tetragonal Ge₃La₂PdPt₄ (P4̄m2) by r²SCAN → Re εr at 633 nm wavelength -0.92, ε″(633 nm) 16
Cr2UVO8 (Cmmm) by r²SCAN+U → abs(m_spin) on Cr (SOC) 2.41 Bohr magnetons, abs(m_spin) on U (SOC) 0.18 Bohr magnetons, abs(m_spin) on V (SOC) 0.92 Bohr magnetons, spin contribution to the total magnetic moment with SOC 6.99 μB per formula unit
scheelite-type BiLiMo₂O₈ (I4̄) by r²SCAN → effective mass of holes in the a–b plane 1.0 m₀
C10H30N4NiO6 (P-1) by HSE06 → calculated band gap 5.10 eV